Computed values

When Au$_4$CuGa (Cmmm) is calculated with HSE06, the density of states within about 0.2 eV of the Fermi level is 0.250 states/eV per atom.
We ran PET-OMAD-S (machine-learned potential) on GeHf$_2$O$_8$Si (I-4m2) and found that its shear modulus (Hill average) is 97.28 GPa, its Young's modulus (Hill average) is 254.2 GPa, its highest zone-centre vibration of the computed cell is 963.7 cm⁻¹, its energy of mixing from HfSiO4 and HfGeO4 in the I41/amd structure is 6.052 meV/atom, its Poisson's ratio (Hill average) is 0.307 and its longitudinal speed of sound in a polycrystal is 6.920 km/s.
When Al$_2$NP (P3m1) (+1.6% biaxial (11-20) strain at constant perpendicular cell length) is calculated with PET-OMat-S (machine-learned potential), the lowest optical phonon at the zone centre (negative if imaginary) is 147.4 cm⁻¹.
When In4Al3P6Bi (Cm) is calculated with HISS+SOC, the calculated band gap is 1.44 eV.
When Y2BiSbS6 (Pm) is calculated with r2SCAN, the volume is 23.8 Å³/atom.
When HgS$_6$Zn$_5$ (P3m1) is calculated with PET-MAD-S 1.6+D3(BJ) (machine-learned potential), the lowest optical phonon at the zone centre (negative if imaginary) is 21.37 cm⁻¹, the mean lattice thermal conductivity at 300 K is 3.089 W/(m K), the lattice thermal conductivity across the c axis at 300 K is 4.268 W/(m K), the lattice thermal conductivity along the c axis at 300 K is 0.731 W/(m K) and the mean lattice thermal conductivity at 300 K with a single isotope of each element is 3.260 W/(m K).
We ran r2SCAN on CdMgO$_4$Zn$_2$ (I-4m2) (biaxial ε$_∥$ = +1%, (001) plane) and found that its energy relative to the unstrained cell is 1.369 meV/atom and its mean in-plane stress, positive in tension is 2.149 GPa.
We ran PBEsol+SOC on copper stannate (Pnma) and found that its magnetic moment is 0.20 μB/atom.
We ran PBEsol on Mo$_3$PtRh$_2$ (P-6m2) (keeping the Mo$_3$Rh$_2$Ni lattice) (remark: without LO-TO splitting) and found that its highest zone-center phonon is 246 cm-1.
When Ca$_4$GeS$_5$ (I4) is calculated with r2SCAN, the elastic constant C13 is 19.93 GPa, the elastic constant C33 is 128.3 GPa, the elastic constant C44 is 26.59 GPa, the Poisson's ratio (Hill average) is 0.234, the longitudinal speed of sound in a polycrystal is 6.105 km/s and the transverse speed of sound in a polycrystal is 3.598 km/s.
When AuC$_2$STa$_4$ (P-6m2) is calculated with r2SCAN, the formation energy is -0.69 eV/atom.
We ran PET-OMat-S (machine-learned potential) on Cd$_5$HgS$_2$Te$_4$ (P3m1) and found that its elastic constant C44 is 12.12 GPa, its Poisson's ratio (Hill average) is 0.341, its longitudinal speed of sound in a polycrystal is 3.152 km/s, its transverse speed of sound in a polycrystal is 1.548 km/s and its elastic Debye temperature is 161.5 K.